First-principles data

## LiIr3 [Imm2], (010) surface
r2SCAN meta-GGA results
surface energy σ: 2.32 J/m2

## Lu2WO6 [P2/c], (013) surface
r2SCAN meta-GGA results
surface energy σ: 1.02 J/m2

## MnMoN2 [No. 57], (001) face
r2SCAN meta-GGA results
surface energy σ: 1.78 J/m2

## Cu6Ag [No. 71], (112) face
r2SCAN meta-GGA results
surface energy σ: 1.47 J/m2

## half-Heusler NbRuSb [No. 216], (331) face
r2SCAN meta-GGA results
remark: may be polar
surface energy σ: 2.12 J/m2

## MnCo [No. 221], (210) face
r2SCAN meta-GGA results
surface energy σ: 2.39 J/m2

## KNaSe [No. 62], (100) face
r2SCAN+rVV10 results
surface energy σ: 0.40 J/m2

## ZrFe3 [No. 194], (10-12) face
r2SCAN meta-GGA results
surface energy σ: 2.44 J/m2

## CaCu5-type LaCu5, (30-31) face
r2SCAN meta-GGA results
surface energy σ: 1.32 J/m2

## SrZnSe2 [No. 31], (101) face
r2SCAN+rVV10 results
remark: may be polar
surface energy σ: 0.59 J/m2

## La2O2Te [I4/mmm], (102) surface
r2SCAN meta-GGA results
surface energy σ: 0.77 J/m2

## NaBa3O [No. 38], (031) face
r2SCAN meta-GGA results
surface energy σ: 0.23 J/m2

## ZnBe2S3 [No. 9], (101) face
r2SCAN meta-GGA results
surface energy σ: 0.62 J/m2

## Al3O3N [No. 166], (01-12) face
r2SCAN meta-GGA results
remark: may be polar
surface energy σ: 1.98 J/m2

## LiAl2NbO6 [R3], (01-15) surface
r2SCAN meta-GGA results
surface energy σ: 1.24 J/m2

## Ti3Zn2O [No. 213], (221) face
r2SCAN+rVV10 results
surface energy σ: 2.18 J/m2

## AgZn2GaO4 [I-42m], (110) surface
r2SCAN meta-GGA results
surface energy σ: 1.10 J/m2

## Fe8Co2Si [No. 12], (20-1) face
r2SCAN meta-GGA results
surface energy σ: 2.42 J/m2

## LiMg3Zn [Cmcm], (151) surface
r2SCAN meta-GGA results
surface energy σ: 0.77 J/m2

## Au4Pb3 [No. 63], (112) face
r2SCAN meta-GGA results
remark: perhaps lowered by a distortion
surface energy σ: 0.52 J/m2

## Sr2Cd15Sn2 [No. 166], (11-20) face
r2SCAN meta-GGA results
surface energy σ: 0.57 J/m2

## zinc silicon phosphide [No. 115], (100) face
r2SCAN meta-GGA results
remark: may be polar
surface energy σ: 1.02 J/m2

## CuInAl4S8 [No. 160], (01-12) face
r2SCAN meta-GGA results
remark: may be polar
surface energy σ: 0.43 J/m2

## Hf3Cu4Si4 [Immm], (011) surface
r2SCAN meta-GGA results
surface energy σ: 1.76 J/m2

## VPt3 [No. 221], (211) face
r2SCAN meta-GGA results
surface energy σ: 2.26 J/m2

## Zr3InC4 [No. 221], (100) face
r2SCAN meta-GGA results
surface energy σ: 1.36 J/m2

## ordered InSe0.75S0.25 [No. 186], (0001) face
r2SCAN+rVV10 results
surface energy σ: 0.13 J/m2

## Y11Ag4In9 [No. 65], (010) face
r2SCAN meta-GGA results
surface energy σ: 1.24 J/m2

## InSb3Se6 [No. 160], (11-20) face
r2SCAN+rVV10 results
surface energy σ: 0.48 J/m2

## β-magnesium silicide, (110) face
r2SCAN+rVV10 results
surface energy σ: 0.97 J/m2

## Y2AgZn16 [No. 160], (11-20) face
r2SCAN meta-GGA results
surface energy σ: 1.25 J/m2

## Ni3Sn [Pmmn], (100) surface, no spin
r2SCAN meta-GGA results
surface energy σ: 1.58 J/m2